DFT results

Pb<sub>5</sub>Sn<sub>2</sub>Se<sub>7</sub> (lead tin selenide) (P-1), Bi<sub>Sn</sub> center, substitution level 1/4 by PBEsol -> unit-cell parameter a 6.070 Å, lattice constant b 7.441 Å, lattice parameter c 9.596 Å, mean dopant–neighbour distance over the 6 closest atoms 2.978 Å, relative change in volume per atom 0.714 %